Simulation summary

Compound, System, Method, Remark, Net s spin on the atom (in its PAW sphere) [electrons], Net p spin on the atom (in its PAW sphere) [electrons], Net d spin on the atom (in its PAW sphere) [electrons]
low-density non-crystalline InGaZnO4 (mass density 4.75 g/cm³), "In atom (neighbours O at 2.01, 2.02, 2.16 and 2.63 Å; nearest metal Ga at 2.81 Å; 2.08 Å from the defect) at an O vacancy (charge +1; the missing O was bonded to 2 In and 1 Ga; nearest metals Ga at 1.8 Å, In at 2.1 Å, Zn at 3.3 Å, In at 3.5 Å and In at 3.7 Å)", HSE06 on r²SCAN geometries, a learned potential made the glass; this form is never the stable one in HSE06, 0.052, 0.060, 0.014